## Na₃AuS₂ (R3̄c), neutral interstitial Li atom, 24-atom supercell, referenced to the pure elements
PET-OMat-S (machine-learned potential) results
formation energy E_f: -0.04 eV